formula; method; remark; smallest Fe-Fe interatomic spacing [Å]
Σ3 (112)[1-10] symmetric tilt grain boundary in bcc Fe; r²SCAN; r2SCAN probably overstates its magnetism; 2.45